At the GGA-PBEsol level, a Cu self-adatom on Cu(100) with 25 at.% Pt in the outermost layer (remark: not checked against measurements; the added element's arrangement is assumed) shows a hopping diffusion barrier in the easiest direction of 0.624 eV and a barrier for exchange with a surface atom of 1.067 eV. According to r2SCAN+rVV10, a single Cu adatom on Ru(0001) with Cr in a quarter of its top layer (remark: not checked against measurements; the added element's arrangement is assumed) has a hopping diffusion barrier in the easiest direction of 0.295 eV.